Calculated properties

Formula  Space group  Theory  Result
Ti2FeRh2CuAl2  P-4m2  r2SCAN  maximum local spin magnetic moment μ_spin within a sphere 1.78 Bohr magnetons
VO(HPO4)·4H2O  P-1  r2SCAN+U+rVV10  mh* (∥ a) 2.5 m₀